Computed values

compound & case & functional & remark & ¹⁷O quadrupolar coupling constant C_Q [MHz] \\
\hline
amorphous In-Ga-Zn oxide (In:Ga:Zn = 1:3:2) & O atom (bonded to 2 Ga and 1 Zn at 1.85 to 1.92 Å) (the highest in coupling of 3 such), defect-free, quenched sample 7 & r²SCAN with semicore states & such values missed their lab check; a learned potential made the glass & 5.76 \\
low-density a-InGaZnO4 (ρ = 4.75 g/cm³) & O atom (bonded to 2 Ga and 1 Zn; 2.89 Å from the defect) at an O vacancy holding one H (charge +1; as H on metal; the missing O was bonded to 2 In and 1 Ga; nearest metals Ga at 1.7 Å, In at 2.1 Å, Zn at 3.3 Å, In at 3.4 Å and In at 3.6 Å) & HSE06 on r²SCAN geometries & such values missed their lab check; a learned potential made the glass; includes a lasting rearrangement of the glass & 4.47 \\